Calculated properties

optB88-vdW predicts that Ga2Cu2ScY (No. 164) has a DOS within ~0.2 eV of E_F of 0.485 states/eV per atom.

HSE06 gives a neutral nitrogen vacancy defect (site 1 of 7) in AlSc5YN7 (No. 8) (28-site supercell) a calculated maximum gap around the Fermi energy of 0.773 eV and a calculated highest occupied to lowest unoccupied eigenvalue gap of 0.000 eV.

PET-OMat-S (machine-learned potential) predicts that Rh2LaB2N (No. 139) has a formation enthalpy of -0.99 eV/atom.

HISS gives Ni3Ge(100) surface (No. 139) (7.2 Å thick film) a calculated bandgap of 0.00 eV.

HISS gives CuRb2Cs3Sb2(10-10) surface (No. 166) (9.0 Å thick film) a valence band maximum below the vacuum level of 1.50 eV.

r²SCAN gives Sn2PdMg2(001) surface (No. 141) (14.7 Å thick film) an avg. NN distance r_NN of 2.748 Å, a distance between the top and bottom atomic planes of the slab of 13.00 Å and a shortest interatomic contact of 2.687 Å.

r2SCAN+D3(BJ) predicts that a 2D form of LaH2I (No. 166) (1L) (remark: doubtful: two programs disagree under rVV10) has a harmonic mean of the directional hole effective masses of 2.584 m_e.

rev-vdW-DF2 gives a sheet of NbW2S3Te3 (Cm) (3 layers) (remark: doubtful) a WF of 4.99 eV.